DFT results

Q: What does HSE06 on r²SCAN+rVV10 geometries give for a slab model of the orthorhombic Pbcn Hf0.5Zr0.5O2 (100) surface (free-standing, 6 cation layers) (indexed on a 4.9 × 5.7 × 5.2 Å cell, Hf and Zr in alternate planes, with 1 H2O taken up on each face per 30 Å² cell) (remark: not checked against measurements; sensitive to the arrangement of H; the k-mesh can miss a band edge)?
A: The electron affinity from the bulk CBM, averaged over both surfaces is 1.61 eV.

Q: What does r2SCAN give for an In atom (bonded to 5 O and 1 H; to 5 O without the defect; 1.93 Å from the defect) at an O vacancy holding one H (charge +1; as H on metal; the missing O was bonded to 1 In and 3 Zn; nearest metals Zn at 2.0 Å, Zn at 2.1 Å, Zn at 2.4 Å, In at 2.5 Å and In at 3.0 Å) in non-crystalline In–Ga–Zn oxide with [In]:[Ga]:[Zn] = 3:1:1 (remark: not checked against measurements; a learned potential made the glass; without the cell's charged background, about 0.2 eV higher per unit of positive charge; with the core hole its sign may differ)?
A: The initial-state In 1s binding energy relative to the average for indium in the defect-free film is 0.05 eV and the initial-state In 1s core-level binding energy shift relative to the same atom in the defect-free structure is -0.06 eV.